DFT results

With PBEsol on HSE06 geometries, we obtain for As on Zn's site in wurtzite ZnO [P63mc] (charge +2, spin 1/2, about C3v symmetry, nucleus: Zn with 4 O at 1.96 to 2.03 Å, 5.13 Å from the atom with the most spin) (remark: this charge is never the stable one; the isotropic part lacks core polarization) a ⁶⁷Zn isotropic hyperfine interaction A$_{iso}$ of 4.02 MHz and a Zn-67 anisotropic HFCC A$_{dip}$ (A∥ = A$_{iso}$ + 2A_dip) of 0.29 MHz.

With transition-state theory on r²SCAN+rVV10, we obtain for the reaction MoO2Cl2 → MoOCl2* + O* at a full inhibitor layer of 1-hexyne (bound by BuCCH → C6H9* + ½ H2; 5.9 per nm²) on clean Mo(110) (10 Pa gas pressure, 1.54 nm² cell) (remark: not checked against measurements; from a constrained structure, not a true saddle; the inhibitors move aside, over an unknown barrier; the top may be a constrained point on the way into the layer; with estimated vibrations) a lg(r$_{net}$ / s⁻¹) per site, competing pathways excluded, T = 250 °C of -20.7, a lg(r$_{net}$ / s⁻¹) per site, competing pathways excluded, T = 400 °C of -16.2 and a lg(r$_{net}$ / s⁻¹) per site, competing pathways excluded, T = 550 °C of -13.3.

With optB88-vdW//rev-vdW-DF2, we obtain for the reaction W((CH3)3CN)2(N(CH3)2)2(g) + 5 SiH2I2(g) → WSi2(s) + 2 CH3C(CH2)CH3(g) + 2 CH3NCH2(g) + 3 SiI2(g) + 2 H2(g) + 2 NH3(g) + 4 HI(g) (remark: this method missed its lab check, putting depositions too far uphill) an electronic energy change of the reaction, ΔE of 8.48 eV, a reaction free energy at 200 °C with each gas at 1 bar of 1.80 eV, a reaction free energy at 300 °C with each gas at 1 bar of 0.52 eV and a reaction free energy at 400 °C with each gas at 1 bar of -0.76 eV.

Calculations on a C atom (bonded to 3 H and C; one of 2 alike) of intact adsorbed iPrOH on clean m-HfO$_{2}$($\bar{1}$11) (surface coverage 0.76 nm⁻²) with r²SCAN ΔSCF on r²SCAN+rVV10 geometries (remark: its lab check passed, but had no case like this) yield a C 1s BE (vs. E$_{vac}$ of the adsorbate-free surface, one-point calibration to experiment) of 290.36 eV.